Computed values

At the r2SCAN+rVV10 with HSE06 band edges level, P63/mmc GaS(0001) on I4/mcm CsN3(112) shows a valence offset (film less substrate) of -0.36 eV and a conduction offset (film less substrate) of -3.48 eV.
According to r2SCAN+rVV10, P42/mnm MgF2(110) on graphene (remark: an idealized interface; this method failed its lab check) has an inverse interface capacitance with frozen ions of 13.3 m²/F and an added equivalent oxide thickness with frozen ions of 4.6 Å.
At the r2SCAN with HSE06 band edges level, a film of V3B2 on Si(110) (remark: this method failed its lab check) shows an electron barrier of 0.54 eV and a hole barrier of 0.57 eV.
At the r2SCAN+rVV10 with HSE06 band edges level, Pbca PdS2(001) on an Ibam SiSe2(010) substrate shows a valence offset (film less substrate) of 1.11 eV and a conduction offset (film less substrate) of -0.64 eV.
According to r2SCAN+rVV10, Mg(0001) on TiAl-ended Ti3AlN(001) (antiperovskite structure) has a work of separation of 1.87 J/m², a work of adhesion (at most twice the metal's surface energy) of 1.33 J/m², a contact angle of 0 degrees and a spacing of 2.33 Å.
At the r2SCAN+rVV10 level, Im-3m Ta(110) with a C2/m NbAs2(20-1) overlayer shows a work of separation of 4.61 J/m², a shortest distance across of 2.61 Å and a contact potential of 0.11 eV.
At the a dielectric-dependent hybrid+SOC level, the junction between β-AlIn0.25Ga0.75O3 and β-AlGaO3 on β-Ga2O3(010) shows an electron barrier from the first layer into the second of 0.453 eV, a calculated first layer's gap of 5.733 eV and a calculated second layer's gap of 6.116 eV.
At the r2SCAN+rVV10 with HSE06 band edges level, CuAu(101) on top of rock salt-type LiF(001) shows an electron barrier of 6.84 eV.
At the DFT (r2SCAN) level, the a-Y0.9Si0.1O1.55/1L-MoS2 heterojunction (remark: a learned potential made the glass; this method failed its lab check) shows an insulator density of 4.807 g/cm³ and an insulator's optical permittivity of 3.648.
At the r2SCAN+rVV10 level, Os(0001) on top of zircon-type ZrSiO4(100) shows a spacing of 2.01 Å.
At the r2SCAN+rVV10 level, R-3m Ba2NF(0001) with a Pnma PtSi(101) overlayer (remark: this method failed a lab check: work of separation) shows a work of separation of 0.96 J/m².
At the r2SCAN+rVV10 level, R3m InSe(0001) with a R-3m KErS2(0001) overlayer shows a work of separation of 0.24 J/m², a shortest distance across of 3.52 Å and an interface dipole of -1.99 eV.